Computed values

sublimation 1/2 Zn2(C6H12NS2)4(s) → ZnC12H24N2S4(g) (C6H12NS2 has SMILES CCN(C(=S)[S-])C(C)C), P21/c molecular crystal with 2 formula units in the primitive unit cell
functional: rev-vdW-DF2
remark: this method missed its lab check on differences between like compounds; probably too high, as the crystal has no thermal expansion or disorder
Δ_subS at 298 K and 1 bar: 264 J/(mol K)